Calculated properties

Calculations on the (001) facet of Ga2Ba3O5Br2 in I4/mmm with band alignment in G0W0 (on r2SCAN's bands) yield an IP (G0W0) of 7.86 eV and an electron affinity χ at the G_0W_0 level of 4.95 eV. Calculations on the (10-14) facet of TaScHg2O6 in R-3 with band alignment in G0W0 (on r2SCAN's bands) yield an IP (G0W0) of 7.21 eV and an EA (G0W0, most stable surface) of 4.28 eV. With band alignment in G0W0 (on r2SCAN's bands), we obtain for the (0001) facet of PbS2O6F2 in P-3 an IP (G0W0) of 10.10 eV and an EA (G0W0, most stable surface) of 2.79 eV. Calculations on the (0001) surface of BiHgO2Cl in R-3m with band alignment in G0W0 (on r2SCAN's bands) yield an IP (G0W0) of 8.76 eV and an electron affinity χ at the G_0W_0 level of 5.41 eV. With band alignment in G0W0 (on r2SCAN's bands), we obtain for the (10-1) facet of ZrPbSi2O8 in C2/m an IP (G0W0) of 9.47 eV and an EA (G0W0, most stable surface) of 5.93 eV. With band alignment in G0W0 (on r2SCAN's bands), we obtain for the (102) facet of GaZn2AgS4 in I-4 an IP (G0W0) of 7.05 eV and an electron affinity χ at the G_0W_0 level of 4.29 eV. With band alignment in G0W0 (on r2SCAN's bands), we obtain for the (010) surface of Be4GaAsTe4 in Imm2 an IP (G0W0) of 6.12 eV and an EA (G0W0, most stable surface) of 3.34 eV. With band alignment in G0W0 (on r2SCAN's bands), we obtain for the (001) facet of Bi2YO4I in P4/mmm an IP (G0W0) of 7.83 eV and an EA (G0W0, most stable surface) of 5.09 eV. Calculations on the (110) facet of chalcopyrite AlCuTe2 with band alignment in G0W0 (on r2SCAN's bands) yield an IP (G0W0) of 5.54 eV and an electron affinity χ at the G_0W_0 level of 3.43 eV. With band alignment in G0W0 (on r2SCAN's bands), we obtain for the (010) facet of BiLuO4 in Cmmm an IP (G0W0) of 8.64 eV and an EA (G0W0, most stable surface) of 6.86 eV. Calculations on the (010) facet of AlTl2TeI3 in P-1 with band alignment in G0W0 (on r2SCAN's bands) yield an IP (G0W0) of 6.14 eV and an EA (G0W0, most stable surface) of 3.13 eV. With band alignment in G0W0 (on r2SCAN's bands), we obtain for the (0001) surface of PbBi2O6 in P-31m an IP (G0W0) of 6.45 eV and an EA (G0W0, most stable surface) of 4.93 eV.